amorphous multicomponent oxide with In, Ga and Zn cations in a mole ratio of 1:3:6, Ga atom (bonded to 4 O; 3.29 Å from the defect) at an O vacancy (charge +2; the missing O was bonded to 1 In and 2 Zn; nearest metals In at 2.1 Å, Zn at 2.3 Å, Zn at 3.0 Å, Ga at 3.3 Å and Zn at 3.4 Å) / HSE06 on r²SCAN geometries (remark: such values missed their lab check; a learned potential made the glass) / ⁷¹Ga quadrupole coupling constant (C_Q) -14.5 MHz
a-GaZnO (Ga:Zn = 5:1), Ga atom (bonded to 4 O; to 5 O without the defect; 2.86 Å from the defect) at an O vacancy holding one H (charge -1; as H on metal; the missing O was bonded to 2 Ga and 2 Zn; nearest metals Ga at 1.4 Å, Ga at 1.7 Å, Ga at 2.1 Å, Ga at 3.0 Å and Ga at 3.6 Å) / HSE06 on r²SCAN geometries (remark: such values missed their lab check; a learned potential made the glass; metals trap two of the electrons, and in HSE06 such forms are almost never as stable as charge +1) / ⁷¹Ga quadrupole coupling constant (C_Q) 21.5 MHz
amorphous multicomponent oxide with In, Ga and Zn cations in a mole ratio of 1:3:2, Ga atom (neighbours O at 1.80, 1.83 and 1.90 Å; H at 1.72 Å; nearest metal Ga at 3.16 Å; 1.72 Å from the defect) at an O vacancy holding one H (charge +1; as H on metal; the missing O was bonded to 2 Ga and 1 Zn; nearest metals Ga at 1.9 Å, Zn at 1.9 Å, Ga at 2.4 Å, Ga at 3.7 Å and Zn at 3.9 Å) / r2SCAN (remark: such values missed their lab check; a learned potential made the glass) / ⁷¹Ga quadrupole coupling constant (C_Q) -17.5 MHz / EFG asymmetry parameter η 0.82
amorphous phase of InGaZnO₄ (3 K/ps quench), Ga atom (bonded to 4 O; 2.46 Å from the defect) at an O vacancy holding two H (charge +2; as one H on metal and a hydroxyl; the missing O was bonded to 2 In, 1 Ga and 1 Zn; nearest metals Ga at 1.9 Å, Zn at 2.1 Å, In at 2.3 Å, In at 2.5 Å and Zn at 3.3 Å) / LAK on r²SCAN geometries (remark: such values missed their lab check; a learned potential made the glass) / ⁷¹Ga quadrupole coupling constant (C_Q) 19.3 MHz